OH-terminated monoclinic HfO2(-111) (2.3 terminal and 2.3 bridging OH nm⁻²), reaction [C4H9S]* + MoO2Cl2 → Cl* + [C4H9S]MoO2Cl at a full inhibitor layer of butanethiol (bound by BuSH + OH* → C4H9S* + H2O; 3.8 per nm²), lateral cell area 1.31 nm², under 10 Pa of gas
functional: transition-state theory on ωB97M-V//r2SCAN+rVV10
remark: not checked against measurements; a higher saddle may lie on the way; in the adsorbed product the ligand only bridges to the surface; its electronic state is in doubt; no saddle was found; the products lie above the transition state; with estimated vibrations
lg(r_net / s⁻¹) per site, competing pathways excluded, T = 250 °C: 1.3
lg(r_net / s⁻¹) per site, competing pathways excluded, T = 400 °C: 2.3
lg(r_net / s⁻¹) per site, competing pathways excluded, T = 550 °C: 2.8

SiOCH model surface of methylated a-SiO2 (2.8 Si-CH3/nm², 1.4 OH/nm²), reaction Ru(acac)2(CO)2 → Ru(acac)2(CO)* + CO (Ru(acac)2(CO)2 = bis(acetylacetonato)dicarbonylruthenium) at a full inhibitor layer of acetic acid (bound by AcOH + OH* → C2H3O2* + H2O; 0.7 per nm²), lateral cell area 1.45 nm², under 10 Pa of gas
functional: transition-state theory on optB88-vdW//r2SCAN+rVV10
remark: not checked against measurements; crowded by its periodic images; one patch of a glass that a learned potential made; the slab may have a lower form; with estimated vibrations
lg(r_net / s⁻¹) per site, competing pathways excluded, T = 150 °C: -14.5
lg(r_net / s⁻¹) per site, competing pathways excluded, T = 250 °C: -12.3
lg(r_net / s⁻¹) per site, competing pathways excluded, T = 350 °C: -10.8

amorphous MoO3, OH coverage 4.1 nm⁻² (native MoOx model), reaction O-[C4H12NSi]* + HfCl4 → O-HfCl3* + [C4H12NSi]Cl at a full inhibitor layer of bis(dimethylamino)dimethylsilane (bound by SiMe2(NMe2)2 + H* → SiC4H12N* + C2H7N; 2.0 per nm²), lateral cell area 1.46 nm², under 10 Pa of gas
functional: transition-state theory on rev-vdW-DF2//r2SCAN+rVV10
remark: not checked against measurements; an unconfirmed saddle; one patch of a glass that a learned potential made; with estimated vibrations
lg(r_net / s⁻¹) per site, competing pathways excluded, T = 150 °C: -2.9
lg(r_net / s⁻¹) per site, competing pathways excluded, T = 250 °C: -2.5
lg(r_net / s⁻¹) per site, competing pathways excluded, T = 350 °C: -2.2

bare Ru(0001), reaction HfCl4 → HfCl3* + Cl* at a full inhibitor layer of octylphosphonic acid (bound by OctPO3H2 → PC8H18O3* + ½ H2; 5.7 per nm²), 1.57 nm² cell, gas at 10 Pa
functional: transition-state theory on r2SCAN+rVV10
remark: not checked against measurements; from a constrained structure, not a true saddle; includes a rearrangement of the surface; the final products' energy is unknown; with estimated vibrations
lg(r_net / s⁻¹) per site, competing pathways excluded, T = 150 °C: -37.4
lg(r_net / s⁻¹) per site, competing pathways excluded, T = 250 °C: -30.4
lg(r_net / s⁻¹) per site, competing pathways excluded, T = 350 °C: -25.6

TiN(100) (clean surface), reaction Ru(tmm)(CO)3 → Ru(tmm)(CO)2* + CO* (Ru(tmm)(CO)3 = tricarbonyl(trimethylenemethane)ruthenium) at a full inhibitor layer of CF3C2H4SH (bound by CF3C2H4SH → C3H4SF3* + ½ H2; 5.6 per nm²), lateral cell area 1.78 nm², under 10 Pa of gas
functional: transition-state theory on r2SCAN+rVV10
remark: not checked against measurements; from a constrained structure, not a true saddle; the final products' energy is unknown; with estimated vibrations
lg(r_net / s⁻¹) per site, competing pathways excluded, T = 150 °C: -98.7
lg(r_net / s⁻¹) per site, competing pathways excluded, T = 250 °C: -80.3
lg(r_net / s⁻¹) per site, competing pathways excluded, T = 350 °C: -67.8

a-InGaZnO4 slab with 6.9 surface OH per nm², reaction Ru(dmbd)(CO)3 → Ru(dmbd)(CO)2* + CO (Ru(dmbd)(CO)3 = tricarbonyl(2,3-dimethylbutadiene)ruthenium), lateral cell area 1.16 nm², under 10 Pa of gas
functional: transition-state theory on HSE06-D3(BJ)//r2SCAN+rVV10
remark: r2SCAN+rVV10 missed its lab check on sticking probabilities; one patch of a glass that a learned potential made; the slab has a lower form
lg(r_net / s⁻¹) per site, competing pathways excluded, T = 150 °C: -10.5
lg(r_net / s⁻¹) per site, competing pathways excluded, T = 250 °C: -8.8
lg(r_net / s⁻¹) per site, competing pathways excluded, T = 350 °C: -7.6
lg(r_net / s⁻¹) per site, competing pathways excluded, T = 450 °C: -6.7

Mo(110) surface covered by half a monolayer of oxygen on triply coordinated sites in a (2×1) pattern, reaction O-[C3H9Si]* + Hf(NMe2)4 → O-Hf(NMe2)3* + [C3H9Si]NMe2 (Hf(NMe2)4 = tetrakis(dimethylamido)hafnium) at a full inhibitor layer of (dimethylamino)trimethylsilane (bound by SiMe3(NMe2) → SiC3H9* + C2H6N*; 1.1 per nm²), lateral cell area 1.82 nm², under 10 Pa of gas
functional: transition-state theory on optB88-vdW//r2SCAN+rVV10
remark: not checked against measurements; from a constrained structure, not a true saddle; other bonds change too; the top is only an upper limit; the top may be a constrained point on the way into the layer; with estimated vibrations
lg(r_net / s⁻¹) per site, competing pathways excluded, T = 150 °C: -22.7
lg(r_net / s⁻¹) per site, competing pathways excluded, T = 250 °C: -19.8
lg(r_net / s⁻¹) per site, competing pathways excluded, T = 350 °C: -17.8

bare W(110), reaction TaCl5 → TaCl4* + Cl* at a full inhibitor layer of aniline (bound by aniline → C6H6N* + ½ H2; 2.7 per nm²), less one molecule per cell,, 1.48 nm² cell, gas at 10 Pa
functional: transition-state theory on optB88-vdW//r2SCAN+rVV10
remark: not checked against measurements; the product can fall back, so it assumes a further step that takes 1 s; with estimated vibrations
lg(r_net / s⁻¹) per site, competing pathways excluded, T = 250 °C: -6.0
lg(r_net / s⁻¹) per site, competing pathways excluded, T = 400 °C: -4.7
lg(r_net / s⁻¹) per site, competing pathways excluded, T = 550 °C: -3.8

a-Ta2O5 slab with 4.7 surface OH per nm², reaction Ru(PhEt)(Et-chd) → RuC8H12* + C8H10* (and then C8H10 leaves to the gas; Ru(PhEt)(Et-chd) = (1-ethyl-1,4-cyclohexadiene)(ethylbenzene)ruthenium), lateral cell area 1.27 nm², under 10 Pa of gas
functional: transition-state theory on optB88-vdW//r2SCAN+rVV10
remark: r2SCAN+rVV10 missed its lab check on sticking probabilities; a lower path may exist; an upper limit; crowded by its periodic images; one patch of a glass that a learned potential made; the saddle may be that of another motion; the slab has a lower form
lg(r_net / s⁻¹) per site, competing pathways excluded, T = 150 °C: -6.3
lg(r_net / s⁻¹) per site, competing pathways excluded, T = 250 °C: -2.7
lg(r_net / s⁻¹) per site, competing pathways excluded, T = 350 °C: -2.0
lg(r_net / s⁻¹) per site, competing pathways excluded, T = 450 °C: -1.9

clean Cu(111), reaction HfCpCl3 → Hf(C5H5)Cl2* + Cl* (HfCpCl3 = trichloro(cyclopentadienyl)hafnium) at a full inhibitor layer of acetic acid (bound by AcOH → C2H3O2* + ½ H2; 6.7 per nm²), lateral cell area 1.48 nm², under 10 Pa of gas
functional: transition-state theory on rev-vdW-DF2//r2SCAN+rVV10
remark: not checked against measurements; an unconfirmed saddle; the inhibitors move aside, over an unknown barrier; the product can fall back, so it assumes a further step that takes 1 s; with estimated vibrations
lg(r_net / s⁻¹) per site, competing pathways excluded, T = 150 °C: -11.4
lg(r_net / s⁻¹) per site, competing pathways excluded, T = 250 °C: -9.6
lg(r_net / s⁻¹) per site, competing pathways excluded, T = 350 °C: -9.8